First-principles data

Formula; Symmetry; System; Method; Mean density of states in a window of roughly ±0.2 eV centred on EF [states/eV per atom]; Average band velocity magnitude at EF [10⁵ m/s]; Total energy per atom referenced to zero strain [meV/atom]; Mean in-plane stress (negative in compression) [GPa]
HfIr2Ga; I4/mmm, tetragonal; (001)-plane biaxial strain: -2.4%, cell clamped out of plane; DFT (PBEsol); 0.247; 8.565; 30.74; -14.01